According to r2SCAN+rVV10, P42/mnm ZnSb2O6(100) on I4/mmm Ba2ZnN2(001) has an ideal work of separation of 1.32 J/m², a smallest cross-interface atomic separation of 2.54 angstrom and an interfacial dipole of 4.76 eV. According to r2SCAN+rVV10, a film of TiN(001) on TaN(10−11) (ε-TaN structure) has an ideal work of separation of 2.57 J/m², a work of adhesion (capped at twice the metal surface energy) of 2.57 J/m², a contact angle of 64 deg and an equilibrium interfacial distance d_0 of 1.77 angstrom. According to r2SCAN+rVV10, OsSi(110)/Na2Se(110) has an ideal work of separation of 1.12 J/m², a smallest cross-interface atomic separation of 2.39 angstrom and an interfacial dipole of 3.23 eV. According to r2SCAN+rVV10, a film of Y(0001) on CaF2(111) (fluorite structure) (remark: this method failed a lab check: a work of adhesion's change between two substrates) has an ideal work of separation of 0.74 J/m², a work of adhesion (capped at twice the metal surface energy) of 0.74 J/m² and a contact angle of 113 deg. According to r2SCAN+rVV10, CuAlSe2(110)/cubic ZnS(110) has a work of separation W_sep of 1.25 J/m², a min. cross-interface atomic distance of 2.23 angstrom and an interfacial dipole of 0.21 eV. According to r2SCAN+rVV10, hexagonal MoTe2(0001)/HgCdTe2(112) [zincblende (110)] has an ideal work of separation of 0.21 J/m², a smallest cross-interface atomic separation of 3.58 angstrom and an interfacial dipole of -0.02 eV. According to r2SCAN+rVV10, Pnma CaTiO3(010) on Pbca PdS2(001) has an ideal work of separation of 0.75 J/m², a smallest cross-interface atomic separation of 2.70 angstrom and an interfacial dipole of 0.52 eV. According to r2SCAN+rVV10, Sc2Te3(001)/AgAlO2(10-10) has an ideal work of separation of 0.86 J/m², a smallest cross-interface atomic separation of 1.99 angstrom and an interfacial dipole of 0.75 eV. According to r2SCAN+rVV10, Be(0001)/Y2C3(100) has an ideal work of separation of 1.99 J/m², a smallest cross-interface atomic separation of 1.88 angstrom and a junction contact potential of 2.46 eV. At the r2SCAN+rVV10 level, HfTe3(001)/KNiF3(110) (remark: this method failed a lab check: work of separation) shows an ideal work of separation of 0.33 J/m². At the r2SCAN+rVV10 level, rhombohedral LaAlO3(10-14)/InGaSb2(100) [zincblende (110)] shows an ideal work of separation of 0.75 J/m², a smallest cross-interface atomic separation of 1.93 angstrom and an interfacial dipole of -1.01 eV. According to r2SCAN+rVV10, Ti5Si3(0001)/YOF(0001) (remark: this method failed a lab check: work of separation) has an ideal work of separation of 0.77 J/m². According to r2SCAN+rVV10, Bi4Se3(0001)/TaC(100) has an ideal work of separation of 0.75 J/m², a smallest cross-interface atomic separation of 2.79 angstrom and a junction contact potential of 1.63 eV. At the r2SCAN+rVV10 level, ScB12(110)/InGaAs2(100) [zincblende (110)] (remark: this method failed a lab check: work of separation) shows an ideal work of separation of 2.03 J/m². According to r2SCAN+rVV10, Cmcm SrSn(010) on R-3m Ba3Nb2O8(0001) (remark: this method failed a lab check: work of separation) has an ideal work of separation of 0.72 J/m². According to r2SCAN+rVV10, PtIn2(111)/ScN(100) (remark: this method failed a lab check: work of separation) has an ideal work of separation of 0.82 J/m².